DFT results

Within r²SCAN, a (01-12)-oriented NiCuBi2 surface in P-3m1 (ISPIN = 1) is found to have a surface energy γ of 0.71 J m-2.

Interstitial H in Sc2Hf3MoN6 in C2/m was studied in r²SCAN, where its binding energy of an extra hydrogen atom to the host lattice equals -1.79 eV, its ΔV on adding one H atom equals 3.3 Å³ and its change in total cell magnetisation on addition of one hydrogen atom equals 0.00 μB.

Cd4Te2SeS in I-4 was studied in the study of doping limits (r²SCAN, against HSE06's band edges), where its p-type doping limit above the VBM equals -0.15 eV and its n-type doping limit (E_CBM − EF) equals -0.71 eV.

Within the study of a defect (r²SCAN, against HSE06's band edges), interstitial Ne in BeAl2O4 in Pnma is found to have a formation energy of the defect with the Fermi level at mid-gap, under growth conditions that favour it of 5.12 eV and an interstitial formation energy at mid-gap (elemental reference) of 5.12 eV.

Mn3VN4 in Pm-3m was studied in r²SCAN, where its ρ equals 6.19 g cm⁻³, its decomposition energy (negative if stable) equals 47 meV per atom, its E_coh equals 4.92 eV per atom and its total DOS at the Fermi energy equals 0.55 per eV per atom.

Interstitial He in Hf3Ge in I-4 was studied in r²SCAN, where its change in total cell magnetisation on addition of one helium atom equals 0.00 μB.

a (103)-oriented Ni2ThO4 surface in P4/nmm was studied in r²SCAN+U, where its surface energy γ equals 1.11 J m-2.

Within HSE06, TaSb3O10 in P1 is found to have a calculated minimum direct band gap of 3.43 eV.

Within r²SCAN, a (221)-oriented YFe4P2 surface in P4_2/mnm is found to have a surface energy γ of 1.64 J m-2.

Within r²SCAN, KCa2Ta3O10 in P2_1/m (ISPIN = 1) is found to have a V/N of 13.9 Å³/atom.

Within r²SCAN, Co8Ir in I4/mmm is found to have a V/N of 11.4 Å³/atom.

Si4O7S2 in C2/c was studied in HSE06, where its calculated minimum direct band gap equals 3.18 eV.

A dilute Cu solute in TaW in Fd-3m was studied in r²SCAN, where its solution energy of Cu relative to its pure element equals 1.24 eV, its enthalpy of solution of Cu at saturation equals 1.24 eV, its volume change per Cu solute atom equals -4.7 Å³ and its change in heat of solution ΔH_sol on going from the elemental reference to saturation equals 0.00 eV.

Within r²SCAN, Ca10As2S7 in Cmc2_1 is found to have a V/N of 24.6 Å³/atom.

W3PoTe12O48 in P-1 was studied in r²SCANh, where its calculated energy band gap equals 2.63 eV.

Within r²SCAN, the (100) surface of LaHfF7 in P21/c is found to have a surface energy γ of 0.31 J m-2.

Within HSE06+D3, RbMo2O4F5 in Pnma is found to have a calculated minimum direct band gap of 4.65 eV, a calculated E_gap with SO coupling of 4.63 eV, a ρ of 3.88 g cm⁻³ and a decomposition energy (negative if stable) of 34 meV per atom.

Within DD-RSH-CAM, C3H3O3N3 in C2/c is found to have a calculated energy band gap of 9.25 eV.

Within G0W0 with spin-orbit coupling, SrBiTiO3F3 in Pc is found to have a calculated energy band gap of 4.98 eV.

Within r²SCAN, a (110)-oriented Ac4AsP3 surface in Pm-3m is found to have a surface energy γ of 0.93 J m-2.

Within r²SCAN, Pt8Zn in P-3m1 is found to have a modulus of elasticity in shear of 67 GPa and a Young modulus of 185 GPa.

a (100)-oriented CdIn2S4 surface in Fd-3m was studied in HSE06, as a correction to r²SCAN+rVV10 (remark: about 0.3 eV more on a face of like energy), where its HSE06 depth of the valence band maximum below the vacuum level equals 6.75 eV and its EA (HSE06, most stable surface) equals 4.45 eV.

Fe2Pt in Cmmm was studied in r²SCAN, where its V/N equals 13.4 Å³/atom.

La3NiInS7 in P6_3 was studied in HSE06, where its calculated minimum direct band gap equals 3.03 eV.